Computed values

With r2SCAN+rVV10, we obtain for a Fe atom occupying a Cu lattice site in tetragonal TaNb₄Cu₄Si₄ (space group #87) (1 of 8 replaced) (remark: doubtful: it includes the strain energy of another functional's geometry) a ΔE_sub of 0.46 eV.